First-principles data

Q: What does r2SCAN+U, scaled to measurement give for LiMg2Zn3Be3ScSe10 [No. 6] (ion: Mn2+)?
A: The Mn²⁺ emission energy (r2SCAN+U) is 1.76 eV.